DFT results

Compound & Space group & System & Functional & Remark & Result \\
\hline
SrZn3 & Pmmn & - & r2SCAN & - & near-Fermi-level density of states (DOS, window half-width ≈ 0.4 eV) 0.428 states/eV per atom \\
Mg4Mo3WN8 & Imm2 & - & PBEsol & - & V/N 10 A^3/atom \\
IrRhNi2(100) surface & I-4m2 & film thickness 7.2 Å & HSE06 & - & near-Fermi-level density of states (DOS, window half-width ≈ 0.2 eV) 0.851 states/eV per atom \\
Pt8Ge(100) surface & I4/mmm & film thickness 16.5 Å & SCAN+rVV10 & - & calculated bandgap energy 0.0 eV \\
Sc3GaO & P63/mmc & (10-10) surface, 10.5 Å film & HSE06 & - & work function φ 3.9 eV \\
Al2BAs3 & Imm2 & - & LAK & doubtful: it includes the strain energy of another functional's geometry & E_form -0.3 eV per atom \\
La2ScIr4Sb3 & C222 & Ag substituting for Ir (site 1 of 3), 1 in 12 & HSE06 & - & near-Fermi-level density of states (DOS, window half-width ≈ 0.4 eV) 0.404 states/eV per atom \\
TaMoN & P4/nmm & Re replacing Ta, 1 out of 8 & r2SCAN & - & near-Fermi-level density of states (DOS, window half-width ≈ 0.4 eV) 0.319 states/eV per atom \\
CsLiPbSe2(001) surface & C2/m & film thickness 9.8 Å & LDA & - & E_vac − E_CBM 2.4 eV \\
VMoNi8 & P4/m & - & SCAN & - & near-Fermi-level density of states (DOS, window half-width ≈ 0.4 eV) 1.176 states/eV per atom \\
La2ScIr4Ga3 & C222 & Y replacing La, 1 out of 6 & HSE06 & - & substitution energy E_sub 0.0 eV \\
Ba3SrMg8 & P3m1 & - & vdW-DF & - & near-Fermi-level density of states (DOS, window half-width ≈ 0.4 eV) 0.805 states/eV per atom \\